Calculated properties

At the r²SCAN level, NiAu₂Si (I4/mmm) shows a V/N of 15 Å³ per atom.